Calculated properties

formula; functional; partial charge on the product's molybdenum atom (Hirshfeld scheme) [e]
the gas-phase oxidative addition MoBr4 + CH3OH → MoH(CH3O)Br4; ωB97X-D3(BJ); 0.62
gas-phase addition Mo((CH3)3CN)2Cl2 + HI → Mo((CH3)3CNH)((CH3)3CN)Cl2I; ωB97X-D3(BJ); 0.68